Computed values

CdTe:Sb (F-43m, N_Sb = 4.5×10²⁰ cm⁻³, 3.12% of Te sites), periodic array of neutral dopants, at the undoped r2SCAN+rVV10 lattice, no spin-orbit coupling | HSE06 on r²SCAN geometries (remark: not checked against measurements) | ratio of free-hole concentration to dopant concentration: 1 | calculated undoped host band gap: 1.543 eV
CdTe:Na (F-43m, N_Na = 9.0×10²⁰ cm⁻³, 6.25% of Cd sites), periodic array of neutral dopants, at the undoped r2SCAN+rVV10 lattice, no spin-orbit coupling | HSE06 on r²SCAN geometries (remark: not checked against measurements) | ratio of free-hole concentration to dopant concentration: 1 | calculated undoped host band gap: 1.541 eV
ZnSe:N (F-43m, N_N = 6.9×10²⁰ cm⁻³, 3.12% of Se sites), periodic array of neutral dopants, at the undoped r2SCAN lattice, no spin-orbit coupling | TASK on r²SCAN geometries (remark: not checked against measurements) | ratio of free-hole concentration to dopant concentration: 1
ZnSe (F-43m) with Na on 1.56% of the Zn sites (3.4×10²⁰ cm⁻³), periodic array of neutral dopants, at the undoped r2SCAN lattice, no spin-orbit coupling | TASK on r²SCAN geometries (remark: not checked against measurements) | ratio of free-hole concentration to dopant concentration: 1
diamond:B (Fd-3m host, 0.781% B occupancy of the C sites, 1.4×10²¹ dopants per cm³), periodic array of neutral dopants, at the undoped r2SCAN lattice, no spin-orbit coupling | TASK on r²SCAN geometries (remark: not checked against measurements) | ratio of free-hole concentration to dopant concentration: 1
SiGe:Mg (F-43m, N_Mg = 7.3×10²⁰ cm⁻³, 3.12% of Si sites), ordered alloy, periodic array of neutral dopants, at the undoped r2SCAN lattice, no spin-orbit coupling | TASK on r²SCAN geometries (remark: not checked against measurements; one dopant per cell can't show mixed charge states) | ratio of free-hole concentration to dopant concentration: 2
AlAs (F-43m) with Zn on 3.12% of the Al sites (6.8×10²⁰ cm⁻³), periodic array of neutral dopants, at the undoped r2SCAN lattice, no spin-orbit coupling | r2SCAN (remark: not checked against measurements) | ratio of free-hole concentration to dopant concentration: 1
BP (space group F-43m) doped with Si to 2.7×10²¹ cm⁻³ (6.25% substitution of P), periodic array of neutral dopants, at the undoped r2SCAN lattice, no spin-orbit coupling | TASK on r²SCAN geometries (remark: not checked against measurements) | ratio of free-hole concentration to dopant concentration: 1
Zn-doped γ-InSe (space group R3m), 3.12% Zn on the In sublattice, 5.3×10²⁰ cm⁻³, bulk layered crystal, periodic array of neutral dopants, site beside 3 Se and 1 In (in its layer's lower half, along z), at the undoped r2SCAN+rVV10 lattice, site symmetry 3m, no spin-orbit coupling | TASK on r²SCAN+rVV10 geometries (remark: not checked against measurements; another form is close in energy, and other methods may prefer it) | ratio of free-hole concentration to dopant concentration: 1
InAs (F-43m) with Hg on 6.25% of the In sites (1.1×10²¹ cm⁻³), periodic array of neutral dopants, at the undoped r2SCAN+rVV10 lattice, no spin-orbit coupling | TASK on r²SCAN geometries (remark: not checked against measurements) | ratio of free-hole concentration to dopant concentration: 1
SiGe (space group F-43m) doped with Zn to 1.5×10²¹ cm⁻³ (6.25% substitution of Si), ordered alloy, periodic array of neutral dopants, at the undoped r2SCAN lattice, no spin-orbit coupling | TASK on r²SCAN geometries (remark: not checked against measurements) | ratio of free-hole concentration to dopant concentration: 2
2H-MoTe2 (space group P63/mmc) with Nb replacing 4.17% of the Mo atoms (5.4×10²⁰ cm⁻³), bulk layered crystal, periodic array of neutral dopants, at the undoped r2SCAN+rVV10 lattice, no spin-orbit coupling | HSE06 on r²SCAN+rVV10 geometries (remark: not checked against measurements) | ratio of free-hole concentration to dopant concentration: 1 | calculated undoped host band gap: 1.180 eV